HISS run on V_O with added N near the a-SiO2/a-InGaZnO4 interface (model 2), a-InGaZnO4 side of interface 1, d = 6.6 Å (remark: one site in one model; a metastable level in HSE06; includes a wider rearrangement of the stack; an unsure charge correction; the same calculation in HSE06 missed its lab check) finished: trap energy ET − EV for the +3/+2 transition, with respect to the a-InGaZnO4 valence band = 1.99 eV
HISS run on H_i near the a-Al2O3/a-InGaZnO4 interface, on the a-Al2O3 side, 0.1 Å from interface 2, bonds: 1 O at charge +1, 1 Ga at charge -1 (remark: one site in one model; a metastable level in HSE06; the H stays a proton, with its electrons on the stack's own atoms; the same calculation in HSE06 missed its lab check) finished: trap energy ET − EV for the 0/-1 transition, with respect to the a-InGaZnO4 valence band = 3.24 eV